Simulation summary

non-crystalline InGaZnO4, Ga atom (bonded to 4 O; 2.84 Å from the defect) at an O vacancy (charge 0; the missing O was bonded to 1 In and 2 Zn; nearest metals Zn at 1.9 Å, In at 1.9 Å, Zn at 2.3 Å, Ga at 2.8 Å and Ga at 3.0 Å) by DFT (r2SCAN) (remark: such values missed their lab check; a learned potential made the glass) → nuclear quadrupole coupling constant C_Q of ⁷¹Ga 17.0 MHz, asymmetry ηQ of the quadrupole coupling tensor 0.38